DFT results

Formula, Space group, System, Theory, Average DOS within approximately ±0.4 eV of the Fermi level [states/eV per atom]
Pt4CaP2, "P42/mnm, No. 136", -, r²SCAN, 0.436
Sr2Pt3AuSi4, P-4m2, "Li substituting for Au, 1 in 4", HSE06, 0.345